Simulation summary

Crystal & Space group & Method & Result \\
\hline
C3H11IN2 & #14 & r2SCAN+rVV10 shifted to the HSE06 gap & direct absorption onset at α = 1 μm⁻¹ 5.66 eV; computed absorption onset energy minus bandgap 0.02 eV; direct absorption onset at α = 10 μm⁻¹ 5.99 eV; α_dir(589 nm) 0.00 per μm; η_max of an ideal 0.5 μm thick solar cell (direct transitions only) 0.0 % \\
BaLa5Cr5TiO18 & #143 & r2SCAN+U & average volume of barium atoms by Bader partitioning 19.6 Å^3; average volume of lanthanum atoms by Bader partitioning 17.4 Å^3; average volume of chromium atoms by Bader partitioning 7.4 Å^3; average volume of titanium atoms by Bader partitioning 6.7 Å^3; average volume of oxygen atoms by Bader partitioning 11.5 Å^3 \\